{"compound": "HfMoO5", "space_group": "C2/c", "system": "interstitial He", "method": "r²SCAN", "change in total magnetic moment of the cell on adding one He atom [Bohr magnetons]": 0.00}
{"compound": "Ti2(CN2)N2", "space_group": "Immm", "system": "He_i", "method": "r²SCAN", "change in total magnetic moment of the cell on adding one He atom [Bohr magnetons]": 0.00}